| formula | space group | theory | remark | result |
|---|---|---|---|---|
| orthorhombic BaMnSbSe4 | #62 | DFT (r2SCAN) | - | density 5.15 g/cm³; energy above competing phases 73 meV/atom; cohesive energy 3.59 eV/atom |
| orthorhombic La4Ni3O10 | #64 | DFT (r2SCAN) | the magnetic order is undecided | net moment 0.24 μB/atom |
| tetragonal CaLaO2 | #141 | DFT (r2SCAN) | - | energy of formation -3.02 eV/atom |
| trigonal CuPdTe3 | #164 | PET-MAD, harmonic, on a structure that the potential relaxed and DFT didn't | - | lowest optical phonon at Γ (negative if imaginary) by a learned potential 28 cm⁻¹; highest phonon at Γ without the LO shift by a learned potential 198 cm⁻¹; lowest phonon among the waves that double the cell (negative if imaginary) by a learned potential 14 cm⁻¹; most imaginary phonon (negative, or 0 if there is none) by a learned potential 0 cm⁻¹; top of the phonon spectrum by a learned potential 207 cm⁻¹; mean phonon frequency by a learned potential 121 cm⁻¹ |